First-principles data

Formula & System & Theory & Remark & Weak-field ordinary Hall coefficient at 295 K with the magnetic field along the a axis [×10⁻¹⁰ m³/C] & Ordinary Hall effect (OHE) coefficient in a weak b-axis magnetic field at 295 K (negative for electrons) [×10⁻¹⁰ m³/C] & low-field ordinary RH (295 K, H ∥ c) [×10⁻¹⁰ m³/C] & Direction-averaged ordinary low-field Hall coefficient RH at 295 K (negative for electrons) [×10⁻¹⁰ m³/C] \\
\hline
gamma-ZrNiH3 & r2SCAN structure, axes a < c < b & r2SCAN + SOC + Boltzmann transport with a constant relaxation time & the same calculation in r2SCAN missed its lab check on Hall coefficients for a constant mean free path; a component's sign depends on the scattering that is assumed & 0.028 & -0.186 & 1.82 & 0.555 \\